RPBE predicts that TaVC [P-3m1, trigonal] (remark: doubtful: it includes the strain energy of another functional's geometry) has an E_f of -0.53 eV atom⁻¹.